Computed values

compound; case; theory; remark; mean ICOHP of the intact O–Y back bonds before modification, for surface O bonded to 1 H of the added atoms [eV]; average O-Y back-bond ICOHP after surface modification (unbroken bonds, surface O with 1 added H) [eV]
initially clean bixbyite Y₂O₃(111) after adsorption of 0.5 HF/nm²; 1.94 nm² cell; r2SCAN+rVV10; from a provisional projection; -4.43; -2.65